{"compound": "gas-phase dissociative electron attachment e⁻ + InMe3(thf) → InMe3⁻ + THF", "system": "thf: tetrahydrofuran", "method": "PBE0-D3(BJ)//ωB97X-D3(BJ)", "remark": "not checked against measurements", "minimum energy thermochemically required for the reaction at 0 K [eV]": 0.29}
{"compound": "the gas-phase dissociative electron attachment e⁻ + CuCl(NH2) → Cu(NH2) + Cl⁻", "method": "CCSD(T)//ωB97X-D3(BJ)", "remark": "not checked against measurements", "minimum energy thermochemically required for the reaction at 0 K [eV]": -0.13}
{"compound": "gas-phase dissociative ionization e⁻ + TiCp(NMe2)3 → TiCp(NMe2)2 + NMe2⁺ + 2 e⁻", "method": "B2GP-PLYP-D3(BJ)//ωB97X-D3(BJ)", "remark": "not checked against measurements; a ground state's spin is unsure; the ion is taken intact, though it has a lower isomer", "minimum energy thermochemically required for the reaction at 0 K [eV]": 11.89}
{"compound": "CHBrI⁺ + I + 2e⁻ channel in electron ionization of gaseous CHBrI2", "method": "ωB97M-V//ωB97X-D3(BJ)", "minimum energy thermochemically required for the reaction at 0 K [eV]": 9.78}